Calculated properties

Compound, Symmetry, System, Theory, Surface energy [J m-2]
γ-Nb4N3, I4/mmm, (100) surface, DFT-PBEsol, 1.86
TiTa₄W₃ (011), Pmmm, -, DFT (r2SCAN), 3.06
miassite (Rh₁₇S₁₅), -, (111) slab, DFT (r2SCAN), 1.36
Ca7Zn24PdO32, P1, (-111) surface, DFT (r2SCAN), 0.81